Computed values

- cubic MnInF3 (#198): r2SCAN+U maximum magnetic moment on an individual atom 4.28 μ_B, μ_0M_s 0.00 T, energy of the lowest non-ferromagnetic order relative to the ferromagnetic state -12 meV per magnetic atom
- monoclinic Li2MoTe3 (#12): DFT-r2SCAN maximum magnetic moment on an individual atom 1.31 μ_B, μ_0M_s 0.00 T, abs(P(EF)) 0.00 %, energy of the lowest non-ferromagnetic order relative to the ferromagnetic state -15 meV per magnetic atom
- triclinic Tm4FeVO10 (#1): r2SCAN+U (remark: 4f moments left out) maximum magnetic moment on an individual atom 3.82 μ_B, μ_0M_s 0.00 T, energy of the lowest non-ferromagnetic order relative to the ferromagnetic state -121 meV per magnetic atom
- CuGaO3 (Pna21): DFT-r2SCAN maximum magnetic moment on an individual atom 0.90 μ_B, μ_0M_s 0.00 T
- tetragonal Ti3Tc2O10 (#109): r2SCAN+U maximum magnetic moment on an individual atom 1.64 μ_B, μ_0M_s 0.00 T
- hexagonal CoIr2 (#186): DFT-r2SCAN maximum magnetic moment on an individual atom 2.06 μ_B, μ_0M_s 0.00 T, abs(P(EF)) 0.00 %, energy of the lowest non-ferromagnetic order relative to the ferromagnetic state -36 meV per magnetic atom
- cubic Mn2NbSn (#225): DFT-r2SCAN maximum magnetic moment on an individual atom 3.50 μ_B, μ_0M_s 0.96 T, abs(P(EF)) 34 %, energy of the lowest non-ferromagnetic order relative to the ferromagnetic state 174 meV per magnetic atom
- rhombohedral LuScVFe3 (#160): DFT-r2SCAN maximum magnetic moment on an individual atom 2.46 μ_B, μ_0M_s 0.33 T, abs(P(EF)) 12 %
- YCoGe (P4/nmm): DFT-r2SCAN maximum magnetic moment on an individual atom 1.40 μ_B, μ_0M_s 0.00 T, abs(P(EF)) 0.00 %, energy of the lowest non-ferromagnetic order relative to the ferromagnetic state -38.6 meV per magnetic atom
- Ba3Fe3O6(AsO4) (P213): r2SCAN+U maximum magnetic moment on an individual atom 3.74 μ_B, μ_0M_s 0.00 T, energy of the lowest non-ferromagnetic order relative to the ferromagnetic state -185 meV per magnetic atom
- monoclinic Ba2La2NiAs4 (#11): DFT-r2SCAN maximum magnetic moment on an individual atom 0.41 μ_B, μ_0M_s 0.00 T, abs(P(EF)) 0.00 %, energy of the lowest non-ferromagnetic order relative to the ferromagnetic state -8 meV per magnetic atom
- rhombohedral Sr5VSb4 (#146): DFT-r2SCAN maximum magnetic moment on an individual atom 1.00 μ_B, μ_0M_s 0.00 T, energy of the lowest non-ferromagnetic order relative to the ferromagnetic state -50 meV per magnetic atom
- Mn2Rh2S5 (C2/m): r2SCAN+rVV10 (remark: the magnetic order is undecided) maximum magnetic moment on an individual atom 4.27 μ_B, μ_0M_s 0.00 T, abs(P(EF)) 0.00 %, energy of the lowest non-ferromagnetic order relative to the ferromagnetic state -60 meV per magnetic atom
- rhombohedral Ni3Pt2Cm4Hf5Ge4As2F10 (#160): DFT-HSE06 maximum magnetic moment on an individual atom 6.49 μ_B, μ_0M_s 0.68 T
- hexagonal PuCuHg (#189): DFT-r2SCAN maximum magnetic moment on an individual atom 5.08 μ_B, μ_0M_s 0.00 T, abs(P(EF)) 0.00 %, energy of the lowest non-ferromagnetic order relative to the ferromagnetic state -36 meV per magnetic atom
- trigonal HfMnSn2 (#164): DFT-r2SCAN maximum magnetic moment on an individual atom 3.63 μ_B, μ_0M_s 0.39 T, abs(P(EF)) 21 %, energy of the lowest non-ferromagnetic order relative to the ferromagnetic state 13 meV per magnetic atom
- Ca2CuCoN2 (Pmmm): DFT-r2SCAN maximum magnetic moment on an individual atom 1.38 μ_B, μ_0M_s 0.00 T, energy of the lowest non-ferromagnetic order relative to the ferromagnetic state -380 meV per magnetic atom
- Ta2VO7 (C2/c): r2SCAN+U+rVV10 (remark: the magnetic order is undecided) maximum magnetic moment on an individual atom 0.86 μ_B, μ_0M_s 0.10 T, energy of the lowest non-ferromagnetic order relative to the ferromagnetic state 0.0 meV per magnetic atom
- FeIrAl (C2/m): r2SCAN+rVV10 maximum magnetic moment on an individual atom 3.20 μ_B, μ_0M_s 0.88 T, abs(P(EF)) 9 %, energy of the lowest non-ferromagnetic order relative to the ferromagnetic state 87.9 meV per magnetic atom
- orthorhombic BiRuF7 (#62): r2SCAN+rVV10 (remark: the magnetic order is undecided) maximum magnetic moment on an individual atom 1.13 μ_B, μ_0M_s 0.00 T, energy of the lowest non-ferromagnetic order relative to the ferromagnetic state 0.0 meV per magnetic atom
- Sc6MnNi (P-4): DFT-r2SCAN maximum magnetic moment on an individual atom 3.71 μ_B, μ_0M_s 0.00 T, abs(P(EF)) 0.00 %, energy of the lowest non-ferromagnetic order relative to the ferromagnetic state -8 meV per magnetic atom
- KNi2O4 (P21/m): r2SCANh maximum magnetic moment on an individual atom 0.87 μ_B, μ_0M_s 0.14 T, energy of the lowest non-ferromagnetic order relative to the ferromagnetic state 0.0 meV per magnetic atom
- tetragonal HfVFeC (#107): DFT-r2SCAN maximum magnetic moment on an individual atom 2.16 μ_B, μ_0M_s 0.15 T, abs(P(EF)) 22 %
- monoclinic CuNi2PtO5 (#11): r2SCAN+U (remark: the magnetic order is undecided) maximum magnetic moment on an individual atom 1.67 μ_B, μ_0M_s 0.12 T, energy of the lowest non-ferromagnetic order relative to the ferromagnetic state -66 meV per magnetic atom
- monoclinic Mn(O2)(SO4)·4H2O (#15): r2SCAN+U+rVV10 maximum magnetic moment on an individual atom 2.46 μ_B, μ_0M_s 0.00 T, energy of the lowest non-ferromagnetic order relative to the ferromagnetic state -59.7 meV per magnetic atom
- orthorhombic MnAlO2(BO3) (#36): r2SCAN+U (remark: the magnetic order is undecided) maximum magnetic moment on an individual atom 2.63 μ_B, μ_0M_s 0.48 T, energy of the lowest non-ferromagnetic order relative to the ferromagnetic state 0.0 meV per magnetic atom
- Sr7LaGe2V6O24 (R-3m): DFT-r2SCAN maximum magnetic moment on an individual atom 0.93 μ_B, μ_0M_s 0.18 T, abs(P(EF)) 100 %, energy of the lowest non-ferromagnetic order relative to the ferromagnetic state 8.7 meV per magnetic atom
- triclinic AgCo2InTe6 (#1): r2SCAN+rVV10 (remark: the magnetic order is undecided) maximum magnetic moment on an individual atom 1.27 μ_B, μ_0M_s 0.07 T, abs(P(EF)) 100 %, energy of the lowest non-ferromagnetic order relative to the ferromagnetic state 0.0 meV per magnetic atom
- CrWF7 (P-1): r2SCAN+U+rVV10 (remark: the magnetic order is undecided) maximum magnetic moment on an individual atom 2.47 μ_B, μ_0M_s 0.28 T, energy of the lowest non-ferromagnetic order relative to the ferromagnetic state -2 meV per magnetic atom
- cubic WCo2Pt (#225): DFT-r2SCAN maximum magnetic moment on an individual atom 1.87 μ_B, μ_0M_s 0.00 T, abs(P(EF)) 0.00 %, energy of the lowest non-ferromagnetic order relative to the ferromagnetic state -91 meV per magnetic atom
- Ag3ZrNbS5 (Cm): r2SCAN+rVV10 maximum magnetic moment on an individual atom 0.79 μ_B, μ_0M_s 0.00 T, abs(P(EF)) 0.00 %, energy of the lowest non-ferromagnetic order relative to the ferromagnetic state -10 meV per magnetic atom
- orthorhombic CrGe3 (#51): DFT-r2SCAN (remark: the magnetic order is undecided) maximum magnetic moment on an individual atom 2.18 μ_B, μ_0M_s 0.00 T, abs(P(EF)) 0.00 %, energy of the lowest non-ferromagnetic order relative to the ferromagnetic state -5 meV per magnetic atom